Computed values

slab model of the orthorhombic Pca21 HfO₂ (100) surface (free-standing, 12 cation layers), polar axis: c, adsorbates: none / r2SCAN+rVV10 (remark: not checked against measurements) / effective coordination number in cation layer 1 (counted from the surface, mean of both faces): 4.9 / effective coordination number in cation layer 2 (counted from the surface, mean of both faces): 6.3 / effective coordination number in cation layer 3 (counted from the surface, mean of both faces): 6.7 / effective coordination number in cation layer 4 (counted from the surface, mean of both faces): 6.8 / effective coordination number in cation layer 5 (counted from the surface, mean of both faces): 6.8 / effective coordination number in cation layer 6 (counted from the surface, mean of both faces): 6.8
slab model of the orthorhombic Pca21 ZrO₂ (001) surface (free-standing, 6 cation layers), 1×2 slab, polar c axis, 3 added F⁻ at the positive face and as many F on O sites at the negative face per 53 Å² cell / r2SCAN+rVV10 (remark: not checked against measurements) / effective coordination number in cation layer 1 (counted from the polarization's positive face): 5.8 / effective coordination number in cation layer 2 (counted from the polarization's positive face): 6.7 / effective coordination number in cation layer 3 (counted from the polarization's positive face): 6.7 / effective coordination number in cation layer 4 (counted from the polarization's positive face): 6.7 / effective coordination number in cation layer 5 (counted from the polarization's positive face): 6.6 / effective coordination number in cation layer 6 (counted from the polarization's positive face): 5.7
slab model of the orthorhombic Pca21 Hf₀.₅Zr₀.₅O₂ (111) surface (free-standing, 5 cation layers), polar axis c, Hf and Zr in alternate planes, with 1 × (O replaced by N on the positive face and O replaced by F on the negative face) per 45 Å² cell / r2SCAN+rVV10 (remark: not checked against measurements) / effective coordination number in cation layer 1 (counted from the polarization's positive face): 5.6 / effective coordination number in cation layer 2 (counted from the polarization's positive face): 6.8 / effective coordination number in cation layer 3 (counted from the polarization's positive face): 6.8 / effective coordination number in cation layer 4 (counted from the polarization's positive face): 6.8 / effective coordination number in cation layer 5 (counted from the polarization's positive face): 5.9